Computed values

crystal & symmetry & system & method & remark & ¹⁷O NQCC [MHz] & local spin population from Voronoi analysis [electrons] \\
\hline
alpha-quartz SiO2 & - & substitutional C impurity at the Si site neighboring a substitutional P impurity at the Si site, charge 0, spin 1/2, about C1 symmetry, nucleus: O with 2 Si at 1.60 Å, 2.89 Å from the atom with the most spin & r2SCAN on HSE06 geometries & this charge is never the stable one & -5.29 & 0.027 \\
HfO2 & Pca21 & vacancy of Hf next to a vacancy of O, charge -1, spin 1/2, on the O site with 3 Hf at a mean 2.10 Å, about C1 symmetry, nucleus: O with 3 Hf at 2.09 to 2.10 Å, 2.71 Å from the atom with the most spin & r2SCAN on HSE06 geometries & this charge is never the stable one; the electron may be partly the host's own & 1.33 & 0.024 \\